Calculated properties

formula  symmetry  case  method  remark  result
Ni2GeSi  Pmc21  Co_Si defect, 25% Co  optB86b-vdW  -  density of states within about 0.4 eV of the Fermi level 0.516 states/eV per atom; spin polarisation near the Fermi level -34.25 %; net spin moment of the cell 2.137 μB; largest spin moment on one atom 1.724 μB
GeBiSbTe4  R3m  ultrathin sheet, 1 layer  DFT (LDA)  doubtful  ionization potential 5.40 eV